* rock-salt HfN in Fm-3m, dilute In solute: r²SCAN (remark: it replaces Hf; with a chemical potential of -1.16 eV for the replaced atom) heat of solution ΔH_sol from the pure element 3.86 eV
* orthorhombic Cu₃Ge, calcium dissolved at low concentration: r²SCAN (remark: it replaces Cu; with a chemical potential of 0.0 eV for the replaced atom) heat of solution ΔH_sol from the pure element 0.57 eV
* CoFe2Se4 in C2/m, dilute Pd solute: r²SCAN (remark: it replaces Co; with a chemical potential of -0.36 eV for the replaced atom) heat of solution ΔH_sol from the pure element -0.33 eV
* cubic InAg₂Mg in Fm3̄m, platinum dissolved at low concentration: r²SCAN (remark: it replaces Ag; with a chemical potential of -0.16 eV for the replaced atom) heat of solution ΔH_sol from the pure element -1.48 eV
* orthorhombic PdYb₃ in Pnma, barium dissolved at low concentration: r²SCAN (remark: it replaces Yb; with a chemical potential of -0.05 eV for the replaced atom) heat of solution ΔH_sol from the pure element 0.67 eV
* FeNi3 in I4/mmm, dilute Mg solute: r²SCAN (remark: it replaces Fe; with a chemical potential of -0.24 eV for the replaced atom) heat of solution ΔH_sol from the pure element 0.25 eV
* FeB-type TiSi in Pnma, hafnium dissolved at low concentration: r²SCAN (remark: it replaces Ti; with a chemical potential of -1.54 eV for the replaced atom) heat of solution ΔH_sol from the pure element -1.48 eV
* Ti8GeSi7 in P-1, dilute As solute: r²SCAN (remark: it replaces Ge; with a chemical potential of 0.0 eV for the replaced atom) heat of solution ΔH_sol from the pure element -0.14 eV